Simulation summary

Crystal & Space group & Case & Method & S (p = 10¹⁹ cm⁻³, T = 600 K, constant τ) [μV/K] & Conductivity mass of holes (p = 10¹⁹ cm⁻³, T = 600 K) [m₀] & Complexity factor at 600 K under 10¹⁹ cm⁻³ hole doping & Power factor S²σ at optimal hole doping at 600 K for a relaxation time of 10 fs [μW/(cm K²)] & p-type PF_max (best axis, 600 K, τ = 10 fs) [μW/(cm K²)] & Thermoelectric power factor (PF) anisotropy ratio, best/worst axis, with hole doping optimised for the best axis (T = 600 K) \\
\hline
Bi$_2$Te$_3$ & Fddd, #70 & temperature: 600, bands: hse06, doping: 19 & Boltzmann transport at a constant relaxation time (r2SCAN's bands fitted to HSE06's, with spin-orbit coupling) & 10 & 1.43 & 1.3 & 17.3 & 26.7 & 2.2 \\
Pb$_6$Bi$_4$SnTe$_{11}$Se$_2$ & P$\bar{1}$, #2 & temperature: 600, bands: hse06, doping: 19 & Boltzmann transport at a constant relaxation time (r2SCAN's bands fitted to HSE06's, with spin-orbit coupling) & 366 & 0.80 & 2.2 & 18.5 & 25.3 & 2.3 \\
chalcopyrite AgInS$_2$ & - & temperature: 600, bands: hse06, doping: 19 & Boltzmann transport at a constant relaxation time (r2SCAN's bands fitted to HSE06's, with spin-orbit coupling) & 447 & 1.00 & 2.1 & 35.3 & 35.5 & 1.0 \\
ordered Mg$_{0.5}$Cd$_{0.5}$Sb$_2$ & F222, #22 & temperature: 600, bands: hse06, doping: 19 & Boltzmann transport at a constant relaxation time (r2SCAN's bands fitted to HSE06's, with spin-orbit coupling) & 432 & 0.68 & 3.1 & 32.6 & 38.2 & 1.7 \\
Pb$_7$Bi$_4$Te$_{11}$Se$_2$ & P$\bar{1}$, #2 & temperature: 600, bands: hse06, doping: 19 & Boltzmann transport at a constant relaxation time (r2SCAN's bands fitted to HSE06's, with spin-orbit coupling) & 392 & 0.79 & 1.7 & 18.1 & 24.3 & 1.6 \\
Ba$_3$MgTe$_2$S$_3$ & P6$_3$/m, #176 & temperature: 600, bands: hse06, doping: 19 & Boltzmann transport at a constant relaxation time (r2SCAN's bands fitted to HSE06's, with spin-orbit coupling) & 439 & 0.94 & 2.3 & 20.1 & 59.7 & 141.1 \\
ordered In$_{0.5}$Ga$_{0.5}$Te & R3m, #160 & temperature: 600, bands: hse06, doping: 19 & Boltzmann transport at a constant relaxation time (r2SCAN's bands fitted to HSE06's, with spin-orbit coupling) & 235 & 0.25 & 1.3 & 7.6 & 15.1 & 4.0 \\
ordered Cs$_{0.5}$Na$_{0.5}$SnSb & P3m1, #156 & temperature: 600, bands: hse06, doping: 19 & Boltzmann transport at a constant relaxation time (r2SCAN's bands fitted to HSE06's, with spin-orbit coupling) & 217 & 0.27 & 1.1 & 7.1 & 13.4 & 3.6 \\